First-principles data

transition state in the aqueous cleavage of the Ti-N bond of TiF3-NH2 (a cluster model of the oxidised surface of a nitride of Ti) by acid hydrolysis with H3O⁺, 3 further explicit waters, etchant at 1 mol/L, hydrolysis; at this point: Ti-N breaks / B3LYP-D4/C-PCM / Ti–N(leaving group) distance 3.232 Å / unsigned wavenumber of the imaginary mode 125 1/cm